Calculations on Sn3Pd4Y (space group Pm) with r2SCAN yield an electric field gradient (EFG) Vzz at yttrium nuclei of -5.03 ×10²¹ V/m² and an asymmetry parameter of the electric field gradient at Y of 0.95.
With r2SCAN, we obtain for Ru4BaGe4 (space group I4/m) an electric field gradient (EFG) Vzz at barium nuclei of 11.1 ×10²¹ V/m², an asymmetry parameter of the electric field gradient at Ba of 0.00, a size of the Ba NMR quadrupolar coupling CQ of 63.5 MHz, a highest pure quadrupole resonance frequency of barium of 31.7 MHz, an electric field gradient (EFG) Vzz at ruthenium nuclei of 5.82 ×10²¹ V/m² and an asymmetry parameter of the electric field gradient at Ru of 0.12.
Calculations on RhPtSe4 (space group C2/m) with r²SCAN+rVV10 yield an electric field gradient (EFG) Vzz at rhodium nuclei of 3.58 ×10²¹ V/m² and an asymmetry parameter of the electric field gradient at Rh of 0.21.
With r2SCAN, we obtain for CdCuCsO2 (space group P2/c) an electric field gradient (EFG) Vzz at cesium nuclei of -7.57 ×10²¹ V/m², an asymmetry parameter of the electric field gradient at Cs of 0.96, a size of the Cs NMR quadrupolar coupling CQ of 0.628 MHz, a highest pure quadrupole resonance frequency of cesium of 0.121 MHz, an electric field gradient (EFG) Vzz at copper nuclei of -9.98 ×10²¹ V/m² and an asymmetry parameter of the electric field gradient at Cu of 0.22.